DFT-PBEsol gives the (1 1 1) diamond cubic Si surface (Fd-3m, #227) (6.3-Å-thick slab passivated with hydrogen) a surface formation energy with respect to the bulk and H2 molecules of 0.142 J/m2. DFT-r2SCAN gives the (0001) surface of 4H-Ge (P63/mmc) (13.4 Å film, hydrogen-capped) a surface formation energy with respect to the bulk and H2 molecules of 0.273 J/m2. DFT-PBE predicts that the (11-20) surface of SiGe (P-6m2) (9.8 Å film, hydrogen-capped) (remark: doubtful: it includes the strain energy of another functional's geometry) has a surface formation energy with respect to the bulk and H2 molecules of 0.249 J/m2. DFT-PBE predicts that the (11-20) SnSi2Ge3 surface (P3m1, #156) (8.2-Å-thick slab passivated with hydrogen) has a surface formation energy with respect to the bulk and H2 molecules of 0.196 J/m2.